{"compound": "hydroxylated wurtzite ZnO(0001), with 5.6 bridging OH per nm²", "system": "surface Zn atom (bonded to 4 O; 1.3 Å below the adsorbate-free surface's top heavy atom; one of 3 alike) beside the adsorbed product of the step O-H* + InEt3 → O-InEt2* + C2H6, coverage 0.92 per nm²", "method": "PBEsol ΔSCF on r2SCAN+rVV10 geometries", "remark": "its lab check passed, but had no case like this; the slab has an unscreened polarization field; the slab's own field lowers the top's lines by roughly 0.2 eV against the substrate's; the product may have lower forms", "Zn 2p3/2 core-level shift with respect to the substrate line [eV]": 0.48}